Crystal, Space group, Case, Theory, Remark, Electron affinity [eV]
Li2O (dilithium oxide), "Fm-3m, #225", "(110)-oriented surface, 14.6 Å thick film", r2SCAN meta-GGA, -, 1.1
HfSnS4, "Pmc2_1, #26", "2D sheet, 2L", rVV10, -, 6.4
CaPb2Br6, -, "Se dopant on a Br site (next to 3 Pb) in a sheet, site fraction 1/18", HSE06 hybrid DFT, -, 6.2
PbSnSTe(010) surface, "Cm, #8", 4.3 Å thick film, DFT (PBEsol), -, 3.5
AlSe (aluminium monoselenide), "P6_3mc, #186", "2D sheet, 2L", BLYP+D3(BJ), -, 3.4
GeSb2Se2Te2(10-11) surface, "R-3m, #166", 10.6 Å thick film, r2SCAN meta-GGA, -, 4.4
Mg2GeO4, Pbam, "(010) surface, 9.0 Å film", HSE06 hybrid DFT, -, 2.5
Rb2TeCl6, I4/m, "(101) surface, 5.9 Å film", HSE06 hybrid DFT, -, 3.0
KSmPdO3, C2/m, "(100) surface, 6.3 Å film", HSE12, -, 1.4
HfSn2PtSe8, Cm, "sheet, 2 layers", r2SCAN+D3(BJ), -, 5.1
Ga2SSe2(010) surface, "Cm, #8", 11.3 Å thick film, r2SCAN meta-GGA, -, 4.0
Na2Tl3Br5, -, "(100) film, about 13 Å thick (on the ordered crystal's own axes), with Cs for the outermost Tl", HSE12+SOC, -, 1.3
SnAt2, -, "In dopant on a Sn site in a sheet, site fraction 1/12", r2SCAN meta-GGA, -, 4.7
AgAuAl2O4(11-20) surface, "P-6m2, #187", 4.3 Å thick film, HSE12s, -, 3.2
Pb3CdSSe3, "Imm2, #44", "2D sheet, 2L", HLE17, doubtful, 4.2
Rb3NiO2, -, "(100) thin film, roughly 9 angstroms thick", HSE06 hybrid DFT, doubtful, 1.2